Computed values

crystal & system & method & remark & quadrupole coupling C_Q of ⁶⁷Zn [MHz] \\
\hline
low-density non-crystalline InGaZnO$_{4}$ (mass density 5.53 g/cm³) & Zn atom (bonded to 4 O; 3.67 Å from the defect) at an O vacancy holding one H (charge -1; as H on metal; the missing O was bonded to 3 In and 1 Zn; nearest metals In at 1.7 Å, Zn at 2.0 Å, In at 2.5 Å, In at 2.7 Å and In at 2.8 Å) & HSE06 on r2SCAN geometries & such values missed their lab check; a learned potential made the glass; it may ionize in a larger cell; metals trap two of the electrons, and in HSE06 such forms are almost never as stable as charge +1 & 24.1 \\